KPtCl6 (C2/c)
functional: r2SCAN+rVV10
electrons per atom (filled shells, K 3p): 6.0
band centre from the Fermi level (filled shells, K 3p): -11.55 eV
electrons per atom (filled shells, Pt 5d): 7.9
band centre from the Fermi level (filled shells, Pt 5d): -3.90 eV
electrons per atom (filled shells, Cl 3p): 5.3
band centre from the Fermi level (filled shells, Cl 3p): -1.91 eV

Ba3 Li4 P4 (#71)
functional: r2SCAN meta-GGA
electrons per atom (filled shells, Ba 5p): 6.0
band centre from the valence band top (filled shells, Ba 5p): -13.18 eV
electrons per atom (filled shells, P 3p): 4.7
band centre from the valence band top (filled shells, P 3p): -1.73 eV

At1 Cl1 Eu1 (#62)
functional: r2SCAN+rVV10
electrons per atom (filled shells, Eu 5d): 1.2
electrons per atom (filled shells, Eu 4f): 7.0
band centre from the valence band top (filled shells, Eu 4f): -0.08 eV
electrons per atom (filled shells, At 6p): 5.2
band centre from the valence band top (filled shells, At 6p): -3.50 eV
electrons per atom (filled shells, Cl 3p): 5.4

K3 S8 Sc3 U1 (#166)
functional: r2SCAN+rVV10
electrons per atom (filled shells, K 3p): 6.0
band centre from the valence band top (filled shells, K 3p): -14.21 eV
electrons per atom (filled shells, Sc 3d): 1.6
electrons per atom (filled shells, U 6d): 2.4
electrons per atom (filled shells, U 5f): 2.9
band centre from the valence band top (filled shells, U 5f): -0.75 eV

Ag2 Cu1 Ge1 Te4 (#82)
functional: r2SCAN+rVV10
electrons per atom (filled shells, Ag 4d): 9.8
band centre from the Fermi level (filled shells, Ag 4d): -4.13 eV
electrons per atom (filled shells, Cu 3d): 9.7
band centre from the Fermi level (filled shells, Cu 3d): -2.50 eV
electrons per atom (filled shells, Ge 4s): 1.5
band centre from the Fermi level (filled shells, Ge 4s): -9.34 eV

manganese distannide (#140)
functional: r2SCAN meta-GGA
electrons per atom (filled shells, Mn 3d): 5.7
band centre from the Fermi level (filled shells, Mn 3d): -3.03 eV
electrons per atom (filled shells, Sn 5s): 1.6
band centre from the Fermi level (filled shells, Sn 5s): -7.18 eV
electrons per atom (filled shells, Sn 5p): 2.7
band centre from the Fermi level (filled shells, Sn 5p): -3.36 eV

C2 Cr1 Mn1 Sc1 (#12)
functional: r2SCAN meta-GGA
electrons per atom (filled shells, Sc 3d): 1.8
band centre from the Fermi level (filled shells, Sc 3d): -2.86 eV
electrons per atom (filled shells, Cr 3d): 5.1
band centre from the Fermi level (filled shells, Cr 3d): -2.61 eV
electrons per atom (filled shells, Mn 3d): 5.7
band centre from the Fermi level (filled shells, Mn 3d): -2.77 eV

Cr1 Mo1 V2 (#123)
functional: r2SCAN meta-GGA
electrons per atom (filled shells, V 3d): 3.9
band centre from the Fermi level (filled shells, V 3d): -1.61 eV
electrons per atom (filled shells, Mo 4d): 5.4
band centre from the Fermi level (filled shells, Mo 4d): -2.21 eV
electrons per atom (filled shells, Cr 3d): 5.2
band centre from the Fermi level (filled shells, Cr 3d): -1.66 eV